DFT results

[LAK] Ag3Pt (#221): incompressibility = 96 GPa